First-principles data

Calculations on tetragonal MgSiAs2(101)/monoclinic As2S3(010) with r²SCAN+rVV10 with HSE06 band edges yield a VBO (MgSiAs2 relative to As2S3) of 0.61 eV and a CBO (MgSiAs2 relative to As2S3) of -0.34 eV.